Relaxed structures from a DFT study of interstitial O at the coincidence interface of Si-terminated CoSi2(111) with N-terminated WC-type TaN(0001)

They can include metastable forms and reference structures, such as a clean host or a free molecule. Learned potentials proposed many of the starting structures, and made any amorphous part.

A periodic cell (Co35N48OSi70Ta36), relaxed in r2SCAN with the first 45 atoms held:
190
Lattice="9.3964 3.255 0 -7.5171 6.51 0 -0.7754 0.2275 25.0582" pbc="T T T"
Ta 1.243 6.477 20.294
Ta -1.62 7.061 20.345
Ta -4.402 7.584 20.32
Ta 0.317 9.251 20.282
Ta 0.34 1.654 20.4
Ta -2.516 2.176 20.389
Ta 5.021 3.206 20.403
Ta 2.19 3.766 20.399
Ta -0.641 4.386 20.411
Ta -3.502 4.877 20.402
Ta -6.312 5.417 20.385
Ta 4.037 5.917 20.4
N -1.221 1.073 21.616
N 5.325 4.849 21.649
N 1.466 8.096 21.562
N -2.223 3.815 21.657
N -5.101 4.271 21.656
N -0.349 6.086 21.668
N -5.903 7.038 21.727
N -1.121 8.677 21.718
N 3.455 2.626 21.77
N 0.604 3.313 21.799
N 2.375 5.402 21.755
N -3.159 6.54 21.75
Si 0.085 7.573 22.545
Si -4.241 7.507 22.83
Si 1.646 4.193 22.98
Si -0.588 0.895 23.198
Si -2.207 4.074 23.346
Si 5.314 4.475 23.313
Si 3.679 7.435 23.266
Co -2.213 6.383 23.612
Co -6.064 6.495 23.664
Co 6.92 2.899 23.793
Co 3.489 3.047 23.754
Co 1.75 6.306 23.801
Co -0.223 3.015 23.899
Co -4.011 3.235 24.411
Si -0.274 5.268 24.539
Si -4.089 5.486 24.519
Si 1.522 8.485 24.531
Si -2.158 1.924 24.7
Si 1.625 2.029 24.684
Si 3.479 5.184 24.723
Si -2.314 8.387 24.719
Si -5.207 6.036 0.991
Si -1.38 6.003 0.986
Si 2.349 6.016 1.034
Si 0.422 9.225 1.048
Si 0.485 2.745 1.109
Si 4.22 2.762 1.092
Si 6.092 5.892 1.452
Co -3.29 4.878 1.698
Co 0.46 4.929 1.777
Co 2.332 8.183 1.765
Co -1.382 1.607 1.902
Co 2.372 1.635 1.862
Co 4.179 4.891 1.927
Co -1.446 8.128 1.874
Si 0.504 0.55 2.635
Si -1.38 3.83 2.632
Si 2.301 3.807 2.618
Si -3.299 7.022 2.633
Si 0.467 7.077 2.61
Si 4.189 7.108 2.628
Si 6.098 3.752 2.689
Si -3.278 4.861 4.1
Si 0.475 4.878 4.113
Si 2.357 8.14 4.113
Si -1.411 1.602 4.196
Si 2.363 1.602 4.162
Si 4.225 4.858 4.204
Si -1.397 8.105 4.175
Co 0.48 0.529 4.929
Co -1.391 3.783 4.922
Co 2.336 3.775 4.89
Co -3.276 7.013 4.925
Co 0.504 7.029 4.904
Co 4.233 7.045 4.92
Co 6.098 3.77 4.963
Si 0.476 2.684 5.72
Si 4.218 2.674 5.7
Si -5.163 5.948 5.691
Si -1.388 5.95 5.686
Si 2.368 5.942 5.692
Si 6.119 5.955 5.701
Si 0.483 9.198 5.666
Si 2.361 3.733 7.12
Si 0.481 0.503 7.214
Si -1.372 3.751 7.207
Si 6.103 3.754 7.226
Si -3.279 7.017 7.211
Si 0.522 7.018 7.178
Si 4.253 6.981 7.219
Co -3.21 2.668 8.02
Co 2.386 5.829 8.042
Co -5.171 5.899 7.994
Co -1.365 5.963 8.018
Co 0.479 9.168 7.957
Co 0.554 2.664 8.097
Co 4.17 2.7 8.057
Si -3.289 4.852 8.644
Si 0.46 4.856 8.59
Si 2.353 8.064 8.743
Si -1.421 8.161 8.747
Si -1.386 1.543 8.782
Si 2.407 1.478 8.818
Si 4.328 4.873 8.773
Co 2.097 3.793 9.91
Si -1.389 6.091 10.202
Si 0.432 9.141 10.197
Si 0.481 2.242 10.288
Si 4.278 2.646 10.326
Si 6.149 5.76 10.331
Si -5.178 5.877 10.296
Si 2.357 5.971 10.316
Co -3.177 4.725 10.829
O -1.132 4.637 10.995
Co 4.201 4.83 11.019
Co 2.27 8.009 11.023
Co -1.377 8.094 11.11
Co -1.374 1.435 11.156
Co 2.446 1.547 11.19
Si -3.249 6.85 11.614
Si 4.317 7.074 11.61
Si 6.079 3.756 11.967
Si 0.398 7.069 11.976
Si -0.97 3.405 12.095
Si 2.19 3.873 12.189
Si -7.389 6.63 12.192
N 1.52 8.192 13.041
N -1.201 1.075 13.143
N 0.557 3.362 13.113
N -1.28 8.798 13.091
N 3.252 2.781 13.2
N 5.322 4.79 13.193
N -0.243 6.067 13.247
N -6.053 7.084 13.171
N -2.142 3.788 13.278
N -5.02 4.283 13.26
N 2.436 5.313 13.268
N -3.163 6.529 13.279
Ta -2.526 2.167 14.539
Ta 4.923 3.229 14.53
Ta -3.448 4.875 14.524
Ta -6.265 5.405 14.53
Ta 4.054 5.917 14.52
Ta -1.584 7.098 14.509
Ta -4.461 7.604 14.505
Ta 0.284 9.241 14.513
Ta 0.283 1.673 14.566
Ta -0.635 4.431 14.591
Ta 1.282 6.524 14.574
Ta 2.122 3.798 14.685
N -1.279 1.1 16.014
N 3.409 2.704 16.044
N -2.213 3.805 16.026
N -5.026 4.329 16
N 5.299 4.872 16.017
N -0.327 6.004 16.027
N -3.163 6.517 15.989
N -5.984 7.058 16.009
N 1.557 8.154 16.01
N -1.282 8.692 15.995
N 0.573 3.272 16.077
N 2.497 5.426 16.056
Ta -6.282 5.425 17.445
Ta -1.597 7.06 17.436
Ta -4.412 7.589 17.442
Ta 0.292 9.233 17.426
Ta 0.286 1.634 17.473
Ta -2.531 2.178 17.465
Ta 4.99 3.256 17.459
Ta 2.169 3.797 17.502
Ta -0.66 4.353 17.485
Ta -3.472 4.882 17.456
Ta 4.058 5.965 17.468
Ta 1.236 6.519 17.45
N 1.552 8.142 18.846
N -1.262 1.108 18.882
N 3.437 2.706 18.901
N 0.603 3.269 18.925
N -2.221 3.811 18.92
N -5.046 4.332 18.907
N 5.309 4.868 18.913
N 2.494 5.41 18.894
N -0.346 5.983 18.873
N -3.161 6.499 18.878
N -5.98 7.046 18.892
N -1.271 8.679 18.865

A slab (Co35N48OSi70Ta36), relaxed in r2SCAN with the first 45 atoms held:
190
Lattice="9.3964 3.255 0 -7.5171 6.51 0 0 0 36.38" pbc="T T F"
Ta 7.834 2.741 13.385
Ta 1.243 6.477 13.397
Ta -1.62 7.061 13.447
Ta -4.402 7.584 13.423
Ta 0.34 1.654 13.502
Ta 5.021 3.206 13.506
Ta 2.19 3.766 13.502
Ta -0.641 4.386 13.514
Ta -3.502 4.877 13.504
Ta 6.88 5.431 13.491
Ta 4.037 5.917 13.502
Ta 3.084 8.672 13.487
N -1.221 1.073 14.719
N 1.466 8.096 14.665
N -2.223 3.815 14.759
N 5.325 4.849 14.752
N -0.349 6.086 14.77
N -5.903 7.038 14.83
N 4.295 7.526 14.759
N -1.121 8.677 14.821
N 3.455 2.626 14.873
N 0.604 3.313 14.901
N 2.375 5.402 14.858
N -3.159 6.54 14.853
Si 0.085 7.573 15.648
Si -4.241 7.507 15.932
Si 1.646 4.193 16.083
Si -0.588 0.895 16.301
Si -2.207 4.074 16.448
Si 5.314 4.475 16.415
Si 3.679 7.435 16.369
Co -2.213 6.383 16.715
Co -6.064 6.495 16.767
Co 6.92 2.899 16.895
Co 3.489 3.047 16.857
Co 1.75 6.306 16.904
Co -0.223 3.015 17.001
Co 5.385 6.49 17.513
Si -0.274 5.268 17.642
Si -4.089 5.486 17.621
Si 1.522 8.485 17.634
Si -2.158 1.924 17.802
Si 5.203 1.877 17.822
Si 1.625 2.029 17.787
Si 3.479 5.184 17.825
O -2.213 3.799 5.142
N -2.212 3.794 6.364
N -1.271 1.116 6.504
N 6.247 2.186 6.508
N 3.428 2.712 6.522
N 0.582 3.25 6.511
N 5.316 4.908 6.513
N 2.474 5.416 6.518
N -0.357 5.951 6.499
N -3.136 6.485 6.503
N -5.958 7.041 6.518
N 4.389 7.577 6.51
N 1.547 8.138 6.507
Ta 0.297 1.622 7.568
Ta 7.812 2.718 7.568
Ta 4.998 3.257 7.587
Ta 2.168 3.792 7.589
Ta -0.605 4.351 7.625
Ta -3.497 4.905 7.625
Ta 6.865 5.38 7.629
Ta 4.051 5.96 7.573
Ta 1.229 6.499 7.571
Ta -1.585 7.053 7.554
Ta -4.402 7.582 7.581
Ta 3.12 8.67 7.58
N 1.543 0.543 9.148
N 6.241 2.162 9.138
N 3.428 2.709 9.149
N -2.212 3.795 9.1
N 8.123 4.34 9.147
N 2.496 5.415 9.149
N -0.326 5.958 9.141
N -3.163 6.503 9.147
N 1.551 8.133 9.13
N 0.614 3.259 9.156
N 5.31 4.871 9.157
N 4.364 7.592 9.153
Ta 7.814 2.712 10.539
Ta 1.238 6.502 10.542
Ta -1.588 7.045 10.548
Ta 3.11 1.079 10.556
Ta 0.296 1.631 10.568
Ta 4.996 3.249 10.57
Ta 2.179 3.791 10.573
Ta -0.65 4.336 10.573
Ta -3.467 4.872 10.573
Ta 6.874 5.429 10.575
Ta 4.057 5.958 10.575
Ta 3.113 8.675 10.56
N 1.539 0.535 12.001
N -1.256 1.106 11.989
N 3.439 2.708 12.007
N 0.611 3.268 12.022
N -2.214 3.808 12.029
N 5.313 4.867 12.022
N 2.492 5.402 11.996
N -0.341 5.97 11.978
N -3.158 6.494 11.99
N 4.351 7.583 12.018
N 1.55 8.13 11.954
N -1.268 8.673 11.976
Si -2.168 6.25 19.149
Si 3.427 3.009 19.249
Si 7.143 2.966 19.21
Si -6 6.286 19.151
Si 1.558 6.268 19.192
Si -0.305 3.003 19.265
Si 5.276 6.142 19.614
Co -4.085 5.127 19.862
Co 1.534 8.436 19.932
Co 1.573 1.891 20.031
Co 5.276 1.869 20.04
Co -0.325 5.184 19.956
Co 3.375 5.132 20.096
Co 7.211 5.123 20.057
Si -0.3 0.808 20.794
Si -2.176 4.088 20.781
Si 1.505 4.056 20.814
Si -4.099 7.28 20.789
Si -0.329 7.333 20.777
Si 3.384 7.357 20.782
Si 5.3 4.005 20.851
Si 1.548 1.887 22.336
Si 5.3 1.876 22.346
Si -4.092 5.14 22.258
Si -0.334 5.157 22.299
Si 1.541 8.409 22.286
Si 3.41 5.136 22.377
Si 7.181 5.136 22.36
Co -0.335 0.798 23.085
Co 5.295 4.05 23.122
Co -2.219 4.068 23.065
Co 1.527 4.056 23.105
Co -4.096 7.285 23.076
Co -0.323 7.318 23.074
Co 3.425 7.33 23.067
Si -0.349 2.971 23.847
Si -5.979 6.227 23.845
Si -2.206 6.227 23.834
Si 1.547 6.234 23.844
Si 5.3 6.235 23.838
Si 3.41 2.952 23.851
Si 7.184 2.967 23.853
Si -0.337 0.795 25.391
Si 1.541 4.049 25.402
Si 5.302 4.045 25.413
Si -2.214 4.051 25.38
Si -4.093 7.304 25.386
Si -0.331 7.306 25.384
Si 3.423 7.309 25.381
Co -0.338 2.963 26.147
Co -5.973 6.221 26.145
Co -2.211 6.22 26.137
Co 1.546 6.221 26.144
Co 5.303 6.221 26.143
Co 3.419 2.959 26.152
Co 7.185 2.96 26.153
Si 1.542 1.876 26.938
Si 5.304 1.876 26.934
Si -4.091 5.134 26.92
Si -0.333 5.132 26.928
Si 3.424 5.132 26.93
Si 7.182 5.132 26.929
Si 1.549 8.387 26.934
Si -0.336 2.963 28.45
Si -5.974 6.219 28.449
Si -2.213 6.218 28.443
Si 1.546 6.217 28.448
Si 5.302 6.218 28.449
Si 3.422 2.961 28.452
Si 7.183 2.962 28.454
Co 1.542 1.875 29.224
Co 5.303 1.873 29.221
Co -4.092 5.133 29.206
Co -0.334 5.133 29.215
Co 3.425 5.131 29.217
Co 7.18 5.131 29.215
Co 1.546 8.385 29.22
Si -0.338 0.791 29.876
Si -2.213 4.048 29.865
Si 1.544 4.047 29.873
Si 5.303 4.044 29.872
Si -4.094 7.301 29.872
Si -0.334 7.301 29.874
Si 3.426 7.301 29.868

A slab (Co35N48OSi70Ta36), relaxed in r2SCAN with the first 45 atoms held:
190
Lattice="9.3964 3.255 0 -7.5171 6.51 0 0 0 36.38" pbc="T T F"
Ta 7.834 2.741 13.385
Ta 1.243 6.477 13.397
Ta -1.62 7.061 13.447
Ta -4.402 7.584 13.423
Ta 0.34 1.654 13.502
Ta 5.021 3.206 13.506
Ta 2.19 3.766 13.502
Ta -0.641 4.386 13.514
Ta -3.502 4.877 13.504
Ta 6.88 5.431 13.491
Ta 4.037 5.917 13.502
Ta 3.084 8.672 13.487
N -1.221 1.073 14.719
N 1.466 8.096 14.665
N -2.223 3.815 14.759
N 5.325 4.849 14.752
N -0.349 6.086 14.77
N -5.903 7.038 14.83
N 4.295 7.526 14.759
N -1.121 8.677 14.821
N 3.455 2.626 14.873
N 0.604 3.313 14.901
N 2.375 5.402 14.858
N -3.159 6.54 14.853
Si 0.085 7.573 15.648
Si -4.241 7.507 15.932
Si 1.646 4.193 16.083
Si -0.588 0.895 16.301
Si -2.207 4.074 16.448
Si 5.314 4.475 16.415
Si 3.679 7.435 16.369
Co -2.213 6.383 16.715
Co -6.064 6.495 16.767
Co 6.92 2.899 16.895
Co 3.489 3.047 16.857
Co 1.75 6.306 16.904
Co -0.223 3.015 17.001
Co 5.385 6.49 17.513
Si -0.274 5.268 17.642
Si -4.089 5.486 17.621
Si 1.522 8.485 17.634
Si -2.158 1.924 17.802
Si 5.203 1.877 17.822
Si 1.625 2.029 17.787
Si 3.479 5.184 17.825
N 1.542 0.548 6.513
N 6.242 2.172 6.504
N 3.427 2.716 6.516
N 0.609 3.262 6.521
N -2.211 3.803 6.524
N 8.124 4.349 6.513
N 5.307 4.887 6.523
N 2.492 5.427 6.514
N -0.333 5.969 6.507
N -3.156 6.51 6.512
N 4.364 7.598 6.519
N 1.545 8.142 6.5
Ta 3.112 1.078 7.578
Ta 0.295 1.626 7.587
Ta 7.812 2.709 7.565
Ta 4.995 3.249 7.584
Ta 2.178 3.792 7.588
Ta -0.644 4.336 7.591
Ta -3.465 4.875 7.592
Ta 6.874 5.423 7.594
Ta 4.058 5.961 7.593
Ta 1.237 6.503 7.567
Ta -1.587 7.045 7.571
Ta 3.113 8.674 7.578
N 1.546 0.539 9.144
N 6.243 2.166 9.133
N 3.429 2.708 9.148
N 8.127 4.347 9.144
N 2.493 5.413 9.145
N -0.334 5.957 9.137
N -3.154 6.499 9.143
N 1.551 8.132 9.128
N 0.609 3.253 9.154
N -2.212 3.794 9.157
N 5.308 4.878 9.156
N 4.368 7.585 9.152
Ta 7.815 2.714 10.536
Ta 1.236 6.502 10.54
Ta -1.587 7.046 10.549
Ta 3.113 1.078 10.553
Ta 0.297 1.63 10.57
Ta 4.996 3.251 10.568
Ta 2.177 3.79 10.571
Ta -0.647 4.337 10.576
Ta -3.468 4.873 10.576
Ta 6.873 5.427 10.578
Ta 4.056 5.958 10.577
Ta 3.114 8.674 10.558
N 1.54 0.534 12.001
N -1.255 1.105 11.991
N 6.249 2.165 11.976
N 3.439 2.707 12.006
N 0.612 3.267 12.024
N -2.214 3.808 12.03
N 5.311 4.867 12.024
N 2.49 5.401 11.996
N -0.342 5.971 11.979
N -3.158 6.495 11.992
N 4.35 7.582 12.02
N 1.551 8.13 11.952
Si 7.147 2.969 19.213
Si -5.994 6.287 19.155
Si -2.166 6.253 19.153
Si 1.562 6.274 19.194
Si -0.3 3.003 19.268
Si 3.435 3.012 19.251
Si 5.296 6.152 19.617
Co -4.08 5.136 19.865
Co -0.32 5.189 19.947
Co 1.537 8.441 19.932
Co 1.585 1.89 20.031
Co 5.28 1.871 20.042
Co 3.387 5.145 20.089
Co 7.223 5.125 20.062
Si -0.288 0.813 20.8
Si 5.31 4.011 20.849
Si -2.168 4.095 20.792
Si 1.512 4.063 20.782
Si -4.09 7.283 20.811
Si -0.326 7.336 20.786
Si 3.393 7.368 20.782
Si 1.571 1.885 22.335
Si 5.319 1.879 22.348
Si -4.075 5.149 22.265
Si -0.323 5.17 22.285
Si 1.546 8.423 22.288
Si 3.434 5.149 22.368
Si 7.188 5.15 22.362
Co -0.323 0.814 23.099
Co -2.197 4.086 23.078
Co 1.548 4.067 23.054
Co 5.305 4.053 23.123
Co -4.069 7.293 23.115
Co -0.315 7.322 23.095
Co 3.43 7.344 23.067
Si 1.565 6.247 23.848
Si 5.312 6.248 23.843
Si -0.33 2.983 23.854
Si 3.429 2.96 23.871
Si 7.196 2.981 23.86
Si -5.963 6.236 23.859
Si -2.192 6.238 23.905
Si 1.567 4.06 25.279
Si -0.333 0.815 25.391
Si -2.192 4.074 25.366
Si 5.306 4.06 25.401
Si -4.063 7.304 25.424
Si -0.302 7.341 25.381
Si 3.442 7.312 25.37
Co 5.351 6.256 26.141
Co -0.272 3.006 26.192
Co 3.378 3.006 26.213
Co 7.186 2.984 26.171
Co -5.974 6.203 26.155
Co 1.578 6.181 26.178
Co -2.17 6.243 26.28
Si -0.339 5.182 26.759
Si 1.563 1.796 26.913
Si -2.204 1.914 26.92
Si 3.521 5.193 26.902
Si 1.547 8.396 26.936
Si 5.311 1.92 26.967
Si -4.088 5.157 26.965
Co 1.451 4.122 27.758
Si -0.363 2.838 28.439
Si 7.175 3.054 28.437
Si 5.272 6.244 28.428
Si 3.512 2.94 28.488
Si -6.018 6.245 28.467
Si 1.598 6.321 28.459
Si -2.217 6.256 28.603
Co 1.522 1.945 29.222
Co 3.369 5.136 29.204
Co -4.166 5.167 29.249
Co 5.328 1.896 29.292
Co -2.194 1.979 29.263
Co 1.519 8.364 29.288
O -1.209 5.218 29.596
Si -0.347 0.769 29.897
Si -2.399 4.057 29.939
Si 5.321 4.112 29.872
Si -4.122 7.317 29.857
Si 3.448 7.301 29.877
Si -0.343 7.75 30.139
Si 1.886 3.873 30.191

A slab (Co35N48Si70Ta36), relaxed in r2SCAN with the first 45 atoms held:
189
Lattice="9.3964 3.255 0 -7.5171 6.51 0 0 0 36.38" pbc="T T F"
Ta 7.834 2.741 13.385
Ta 1.243 6.477 13.397
Ta -1.62 7.061 13.447
Ta -4.402 7.584 13.423
Ta 0.34 1.654 13.502
Ta 5.021 3.206 13.506
Ta 2.19 3.766 13.502
Ta -0.641 4.386 13.514
Ta -3.502 4.877 13.504
Ta 6.88 5.431 13.491
Ta 4.037 5.917 13.502
Ta 3.084 8.672 13.487
N -1.221 1.073 14.719
N 1.466 8.096 14.665
N -2.223 3.815 14.759
N 5.325 4.849 14.752
N -0.349 6.086 14.77
N -5.903 7.038 14.83
N 4.295 7.526 14.759
N -1.121 8.677 14.821
N 3.455 2.626 14.873
N 0.604 3.313 14.901
N 2.375 5.402 14.858
N -3.159 6.54 14.853
Si 0.085 7.573 15.648
Si -4.241 7.507 15.932
Si 1.646 4.193 16.083
Si -0.588 0.895 16.301
Si -2.207 4.074 16.448
Si 5.314 4.475 16.415
Si 3.679 7.435 16.369
Co -2.213 6.383 16.715
Co -6.064 6.495 16.767
Co 6.92 2.899 16.895
Co 3.489 3.047 16.857
Co 1.75 6.306 16.904
Co -0.223 3.015 17.001
Co 5.385 6.49 17.513
Si -0.274 5.268 17.642
Si -4.089 5.486 17.621
Si 1.522 8.485 17.634
Si -2.158 1.924 17.802
Si 5.203 1.877 17.822
Si 1.625 2.029 17.787
Si 3.479 5.184 17.825
N 1.542 0.547 6.513
N 6.242 2.172 6.504
N 3.427 2.716 6.516
N 0.609 3.262 6.521
N -2.212 3.803 6.524
N 8.124 4.349 6.513
N 5.307 4.886 6.523
N 2.492 5.427 6.514
N -0.333 5.969 6.507
N -3.156 6.511 6.512
N 4.364 7.598 6.519
N 1.545 8.142 6.5
Ta 3.112 1.078 7.578
Ta 0.295 1.626 7.587
Ta 7.812 2.709 7.564
Ta 4.995 3.249 7.584
Ta 2.178 3.793 7.588
Ta -0.644 4.336 7.591
Ta -3.465 4.875 7.592
Ta 6.874 5.423 7.594
Ta 4.058 5.961 7.593
Ta 1.237 6.503 7.567
Ta -1.587 7.045 7.571
Ta 3.113 8.674 7.578
N 1.546 0.539 9.144
N 6.243 2.166 9.133
N 3.429 2.708 9.148
N 8.127 4.347 9.144
N 2.493 5.413 9.145
N -0.334 5.957 9.137
N -3.154 6.499 9.143
N 1.551 8.132 9.128
N 0.609 3.253 9.154
N -2.212 3.794 9.157
N 5.308 4.878 9.156
N 4.368 7.585 9.152
Ta 7.815 2.714 10.536
Ta 1.236 6.502 10.54
Ta -1.587 7.046 10.549
Ta 3.113 1.078 10.553
Ta 0.297 1.63 10.57
Ta 4.996 3.251 10.568
Ta 2.177 3.79 10.571
Ta -0.647 4.337 10.576
Ta -3.468 4.873 10.576
Ta 6.873 5.427 10.578
Ta 4.056 5.958 10.577
Ta 3.114 8.674 10.558
N 1.54 0.534 12.001
N -1.255 1.105 11.991
N 6.249 2.165 11.976
N 3.439 2.707 12.006
N 0.612 3.267 12.024
N -2.214 3.808 12.03
N 5.311 4.867 12.024
N 2.49 5.401 11.996
N -0.342 5.971 11.979
N -3.158 6.495 11.992
N 4.35 7.582 12.02
N 1.55 8.13 11.952
Si 3.432 3.007 19.25
Si 7.145 2.962 19.211
Si -2.17 6.249 19.15
Si -5.998 6.283 19.153
Si 1.56 6.268 19.194
Si -0.304 2.998 19.267
Si 5.289 6.142 19.615
Co -4.084 5.127 19.864
Co -0.326 5.183 19.948
Co 1.537 8.434 19.933
Co 1.579 1.885 20.028
Co 5.277 1.867 20.041
Co 3.384 5.136 20.093
Co 7.219 5.117 20.061
Si -0.292 0.805 20.802
Si -2.173 4.086 20.784
Si 1.507 4.056 20.78
Si -4.095 7.276 20.799
Si -0.328 7.33 20.78
Si 3.389 7.358 20.787
Si 5.306 4.003 20.854
Si 1.559 1.877 22.331
Si 5.314 1.868 22.346
Si -4.084 5.133 22.264
Si -0.33 5.157 22.286
Si 1.546 8.412 22.287
Si 3.426 5.133 22.372
Si 7.181 5.127 22.362
Co -0.328 0.802 23.103
Co 5.299 4.038 23.13
Co -2.202 4.061 23.068
Co 1.537 4.055 23.052
Co -4.081 7.283 23.095
Co -0.311 7.311 23.085
Co 3.424 7.322 23.077
Si -5.968 6.222 23.847
Si 5.311 6.231 23.845
Si 3.418 2.948 23.865
Si -0.337 2.968 23.862
Si 7.195 2.963 23.86
Si -2.198 6.221 23.854
Si 1.556 6.228 23.86
Si 1.545 4.044 25.28
Si -0.336 0.802 25.401
Si 5.305 4.032 25.412
Si -2.188 4.055 25.364
Si -4.087 7.305 25.399
Si -0.306 7.308 25.378
Si 3.429 7.276 25.384
Co -5.973 6.177 26.137
Co 5.356 6.225 26.144
Co -0.285 2.999 26.2
Co 3.364 2.991 26.202
Co 7.19 2.954 26.166
Co -2.207 6.237 26.17
Co 1.546 6.151 26.199
Si 1.54 1.772 26.904
Si 5.294 1.892 26.938
Si -4.088 5.135 26.926
Si 7.206 5.124 26.936
Si -0.393 5.169 26.884
Si 3.521 5.18 26.902
Si 1.557 8.367 26.931
Co 1.492 4.079 27.726
Si -0.394 2.936 28.489
Si 3.512 2.909 28.495
Si 7.2 2.961 28.466
Si -5.962 6.218 28.457
Si -2.132 6.178 28.489
Si 5.313 6.211 28.456
Si 1.553 6.265 28.493
Co 1.515 1.937 29.18
Co 3.386 5.108 29.181
Co -4.055 5.159 29.223
Co -2.179 8.336 29.242
Co 1.575 8.352 29.245
Co 7.197 5.139 29.253
Si -4.13 7.323 29.842
Si 3.495 7.306 29.846
Si -0.315 0.743 29.867
Si -2.291 4.018 29.881
Si 5.313 4.029 29.868
Si -0.316 7.369 29.9
Si 1.792 3.909 30.174

A slab (Co35N48OSi70Ta36), relaxed in r2SCAN with the first 45 atoms held:
190
Lattice="9.3964 3.255 0 -7.5171 6.51 0 0 0 36.38" pbc="T T F"
Ta 7.834 2.741 13.385
Ta 1.243 6.477 13.397
Ta -1.62 7.061 13.447
Ta -4.402 7.584 13.423
Ta 0.34 1.654 13.502
Ta 5.021 3.206 13.506
Ta 2.19 3.766 13.502
Ta -0.641 4.386 13.514
Ta -3.502 4.877 13.504
Ta 6.88 5.431 13.491
Ta 4.037 5.917 13.502
Ta 3.084 8.672 13.487
N -1.221 1.073 14.719
N 1.466 8.096 14.665
N -2.223 3.815 14.759
N 5.325 4.849 14.752
N -0.349 6.086 14.77
N -5.903 7.038 14.83
N 4.295 7.526 14.759
N -1.121 8.677 14.821
N 3.455 2.626 14.873
N 0.604 3.313 14.901
N 2.375 5.402 14.858
N -3.159 6.54 14.853
Si 0.085 7.573 15.648
Si -4.241 7.507 15.932
Si 1.646 4.193 16.083
Si -0.588 0.895 16.301
Si -2.207 4.074 16.448
Si 5.314 4.475 16.415
Si 3.679 7.435 16.369
Co -2.213 6.383 16.715
Co -6.064 6.495 16.767
Co 6.92 2.899 16.895
Co 3.489 3.047 16.857
Co 1.75 6.306 16.904
Co -0.223 3.015 17.001
Co 5.385 6.49 17.513
Si -0.274 5.268 17.642
Si -4.089 5.486 17.621
Si 1.522 8.485 17.634
Si -2.158 1.924 17.802
Si 5.203 1.877 17.822
Si 1.625 2.029 17.787
Si 3.479 5.184 17.825
N 1.621 5.12 4.188
Ta 2.132 3.788 5.48
Ta 1.186 6.492 5.465
N 3.519 2.674 6.314
N 1.595 8.227 6.296
N 0.592 3.261 6.375
N -0.345 5.945 6.363
N 1.522 0.602 6.533
N -1.261 8.619 6.524
N -1.231 1.083 6.595
N -2.138 3.825 6.641
N 5.148 4.888 6.625
O 2.387 5.399 6.578
N -3.124 6.535 6.592
N 4.247 7.494 6.62
Ta 3.112 1.139 7.566
Ta 4.993 3.201 7.593
Ta -3.512 4.856 7.639
Ta 6.824 5.416 7.643
Ta -1.516 6.959 7.635
Ta 3.077 8.719 7.581
Ta 0.327 9.176 7.55
Ta 0.292 1.742 7.654
Ta -0.56 4.365 7.671
Ta 3.923 5.92 7.803
N 1.551 0.562 9.135
N 3.511 2.643 9.148
N 1.573 8.238 9.125
N -1.257 8.668 9.127
N -1.287 1.117 9.173
N 0.523 3.241 9.191
N -2.24 3.785 9.198
N 5.3 4.895 9.195
N -0.411 5.92 9.174
N -3.157 6.474 9.17
N 4.371 7.568 9.191
N 2.566 5.437 9.261
Ta 1.241 6.511 10.441
Ta 7.823 2.723 10.533
Ta 2.187 3.789 10.476
Ta 0.292 1.638 10.585
Ta 5 3.236 10.574
Ta -0.661 4.333 10.593
Ta -3.474 4.873 10.606
Ta 6.868 5.425 10.608
Ta 4.058 5.959 10.642
Ta -1.588 7.037 10.563
Ta -4.395 7.589 10.551
Ta 3.108 8.69 10.562
N 1.548 8.125 11.939
N 1.539 0.537 12.011
N -1.251 1.106 12.004
N 3.436 2.709 11.995
N 0.621 3.269 12.021
N -2.215 3.809 12.049
N 2.476 5.395 11.986
N -0.332 5.976 11.976
N -3.156 6.498 12.004
N 4.343 7.59 12.045
N -1.264 8.673 11.985
N 5.311 4.857 12.051
Si -2.169 6.25 19.149
Si 3.427 3.009 19.249
Si 7.142 2.966 19.21
Si -6 6.286 19.152
Si 1.558 6.268 19.192
Si -0.305 3.003 19.266
Si 5.275 6.142 19.614
Co -4.085 5.127 19.862
Co 1.534 8.436 19.933
Co 1.572 1.891 20.031
Co 5.275 1.869 20.04
Co -0.325 5.184 19.956
Co 3.374 5.132 20.096
Co 7.21 5.123 20.057
Si -0.301 0.809 20.794
Si -2.177 4.088 20.782
Si 1.504 4.057 20.815
Si -4.1 7.28 20.789
Si -0.33 7.333 20.778
Si 3.384 7.357 20.782
Si 5.299 4.005 20.851
Si 1.546 1.887 22.336
Si 5.299 1.877 22.346
Si -4.093 5.141 22.258
Si -0.335 5.158 22.3
Si 1.54 8.409 22.286
Si 3.409 5.137 22.378
Si 7.179 5.136 22.36
Co -0.337 0.799 23.086
Co -2.22 4.068 23.065
Co 1.525 4.057 23.105
Co 5.294 4.05 23.122
Co -4.097 7.286 23.076
Co -0.324 7.319 23.074
Co 3.423 7.331 23.068
Si -0.35 2.971 23.847
Si -5.981 6.228 23.845
Si -2.207 6.228 23.835
Si 1.546 6.235 23.844
Si 5.299 6.236 23.838
Si 3.409 2.953 23.852
Si 7.183 2.967 23.854
Si -0.339 0.796 25.391
Si 1.54 4.05 25.402
Si 5.3 4.046 25.413
Si -2.215 4.052 25.38
Si -4.095 7.305 25.386
Si -0.332 7.307 25.384
Si 3.422 7.31 25.382
Co -0.34 2.964 26.147
Co -5.975 6.223 26.145
Co -2.212 6.221 26.137
Co 1.545 6.222 26.145
Co 5.302 6.222 26.143
Co 3.417 2.96 26.153
Co 7.184 2.961 26.154
Si 1.54 1.877 26.938
Si 5.302 1.877 26.935
Si -4.092 5.135 26.921
Si -0.334 5.133 26.929
Si 3.422 5.133 26.931
Si 7.181 5.133 26.93
Si 1.547 8.388 26.934
Si -0.338 2.964 28.45
Si -5.976 6.22 28.45
Si -2.215 6.22 28.444
Si 1.544 6.219 28.448
Si 5.301 6.22 28.45
Si 3.42 2.962 28.453
Si 7.181 2.963 28.454
Co 1.54 1.877 29.225
Co 5.302 1.875 29.222
Co -4.094 5.134 29.206
Co -0.336 5.134 29.216
Co 3.424 5.132 29.218
Co 7.179 5.133 29.216
Co 1.544 8.386 29.221
Si -0.339 0.792 29.876
Si -2.215 4.049 29.865
Si 1.543 4.048 29.874
Si 5.301 4.045 29.873
Si -4.095 7.302 29.872
Si -0.336 7.302 29.875
Si 3.424 7.302 29.868
